DFT results

At the PBE0-D3(BJ) level, the gas-phase reaction TaF4(SMe) → TaF4 + SMe shows a d(Ta-S) to the leaving ligand in the reactant of 2.346 angstrom, a total Wiberg-Mayer bond index to the leaving ligand of 1.14, a k_rel (relaxed force constant) of the bond undergoing dissociation of 242 N/m, a net Bader charge on the leaving group in the reactant of -0.36 e and an electronic dissociation energy with fragments kept at their geometries in the reactant of 363 kJ mol⁻¹.